Calculated properties

Within HSE06 on r2SCAN geometries, an O atom (bonded to 3 Ga and 1 Zn; 3.10 Å from the defect) at an O vacancy holding two H (charge 0; as two H on metals; the missing O was bonded to 2 In, 1 Ga and 1 Zn; nearest metals Ga at 2.1 Å, In at 2.2 Å, Zn at 2.3 Å, In at 2.5 Å and Zn at 3.2 Å) in amorphous InGaZnO4 (remark: such values missed their lab check; a learned potential made the glass) is found to have a quadrupole coupling C_Q of ¹⁷O of 2.20 MHz.